At the harmonic transition-state theory on RPBE//rev-vdW-DF2 level, the reaction Ni(iPr-amd)2* + H* → Ni(iPr-amd)* + HiPr-amd* on Al-terminated NiAl(100) (HiPr-amd: N,N'-diisopropylacetamidine, iPr-amd: N,N'-diisopropylacetamidinate) (remark: the path may rise further; only an estimate, as no saddle converged) shows a lg(k_rev/s⁻¹) at 300 °C, site-normalised, unit coverages of -28.4.